Simulation summary

compound; case; theory; remark; min. Hf-O bond distance [angstrom]; largest bond length d(Hf–O) [angstrom]; d(Hf–H) [angstrom]
bare, unpassivated (001) surface of the monoclinic polymorph of HfO2; "surface Hf atom (bonded to 5 O and H; 0.9 Å below the adsorbate-free surface's top heavy atom; one of 2 alike) beside reacted GeH4 (split into GeH3 (on O) and H (on Hf)), coverage 0.95 × 10¹⁴ cm⁻²"; r2SCAN+rVV10; "the surface is metastable, as it has a lower form; other products may be lower"; 2.02; 2.24; 2.13